Calculated properties

Formula & Symmetry & Case & Method & Remark & Result \\
\hline
tetragonal scheelite VBiO4(101) surface & - & 14.0 Å film & HISS & - & calculated band gap 4.13 eV \\
trigonal Zn5MgS4Se2 & P3m1 & chlorine incorporated on the selenium sublattice (Cl(Se)) (next to 3 Mg and 1 Zn), 1 in 6 & r²SCAN & - & substitution energy 1.10 eV \\
triclinic HgAg2GeSOTe2 & P1 & - & HSE12 & doubtful: it includes the strain energy of another functional's geometry & energy of mixing from Ag2HgGeS2Te2 and Ag2HgGeO2Te2 in the C2 structure 44.84 meV/atom \\
rhombohedral BeNaKGeCl6 & R3 & - & PBEsol+D3 & doubtful: it includes the strain energy of another functional's geometry & energy of mixing from K2BeGeCl6 and Na2BeGeCl6 in the R3 structure 8.669 meV/atom \\
triclinic V2CuO6(110) surface & P-1 & 9.6 Å film & HISS & - & largest spin moment on one atom 0.805 μB \\
rhombohedral InK2CsCl6 & R3 & barium incorporated on the potassium sublattice (Ba(K)) (site 2 of 2), 1 in 6 & PBEsol+D3(BJ) & - & net spin moment of the cell 1 μB; largest spin moment on one atom 0.265 μB \\
orthorhombic CuYO3 & Pnma & neutral native oxygen interstitial (O(i)), 40-atom cell, from the pure elements & SevenNet-l3i5 (machine-learned potential) & - & formation energy 1.42 eV \\
hexagonal Ni6LaSi4 & P-6m2 & bismuth incorporated on the silicon sublattice (Bi(Si)) (9-fold site), 1 in 12 & optB88-vdW & - & density of states within about 0.4 eV of the Fermi level 0.583 states/eV per atom \\
LaZn3Si & I4mm & (100) surface, 4.2 Å film & vdW-DF2 & - & density of states within about 0.2 eV of the Fermi level 0.626 states/eV per atom \\
rhombohedral BiSrBaAt & R3m & - & PBEsol & - & bulk modulus 22 GPa \\
ZrNiBi & F-43m & (110) surface, 11.0 Å film & LDA & - & density of states within about 0.2 eV of the Fermi level 0.577 states/eV per atom \\
Ni2ZnAl2 & P-3m1 & neutral Al vacancy, 30-atom cell, from the pure elements & SCAN+rVV10 & doubtful: it includes the strain energy of another functional's geometry & formation energy 3.54 eV \\